Computed values

When YLa2SrS4 [P2/m, no. 10] is calculated with r²SCAN, the volume is 24.7 Å³/atom.

When BiRhY [F-43m, no. 216] is calculated with r²SCAN, the volume is 24.3 Å³/atom.

We ran r²SCAN on GaZnCuCo [P4mm, no. 99] and found that its volume is 12.3 Å³/atom.

We ran r²SCAN+rVV10 on ThRbSe2F [P2_1/m, no. 11] and found that its volume is 30.6 Å³/atom.